r2SCAN predicts that a 2D form of BiAs5Se2Te7 (on the lattice of BiSb5Se2Te7) has a mean nearest-neighbor separation of 2.671 Å, a thickness t measured between outermost atomic centres of 7.257 Å and an average distance from the As site to its 6 nearest neighbors of 2.975 Å.